Calculations on a (001)-oriented LaRuIn4 surface in Pmma, orthorhombic (thickness t = 22.2 Å) with PBEsol yield a density of states within about 0.2 eV of the Fermi energy of 0.544 states/eV per atom.
With WC, we obtain for RhPt8Al2 in C2/m, monoclinic a density of states within about 0.4 eV of the Fermi energy of 0.844 states/eV per atom.
With r2SCAN, we obtain for a (10-10)-oriented C14 Laves phase CaCd2 surface (thickness t = 10.3 Å) a mean nearest-neighbor separation of 3.071 Å, a slab thickness between the outermost nuclei of 9.087 Å and a smallest interatomic separation of 2.918 Å.
Calculations on a (110) film of NbWMo (approximately 8 Å in thickness, {10-10}-oriented with respect to the parent hexagonal axes) with LDA yield a work function Φ of 4.3 eV.
Calculations on Sr2SnRuO6 in C2/m, monoclinic with SevenNet-l3i5 (machine-learned potential) yield a polycrystalline shear modulus in the Voigt-Reuss-Hill approximation of 47.38 GPa, an isotropic Young's modulus in the Voigt–Reuss–Hill (VRH) scheme of 129.1 GPa, a frequency of the highest optical mode at Γ in the computed cell of 692.4 cm⁻¹, a SrSnO3–SrRuO3 mixing energy (Imma endmembers as reference) of 32.19 meV/atom, a Poisson's ratio (Voigt–Reuss–Hill average) of 0.362 and a longitudinal sound speed in the polycrystalline material of 5.976 km/s.
Calculations on a (11-20)-oriented RbMgCrF6 surface in P312, trigonal (thickness t = 10.5 Å) with TASK yield a magnetization M of 0.3 μB/atom.
With BEEF-vdW, we obtain for Pd3In2As in Cmc21, orthorhombic a density of states within about 0.4 eV of the Fermi energy of 0.441 states/eV per atom.
Calculations on a (010)-oriented CuAlSeTe surface in Cc, monoclinic (thickness t = 16.3 Å) with PBEsol yield an ionisation energy of 5.2 eV.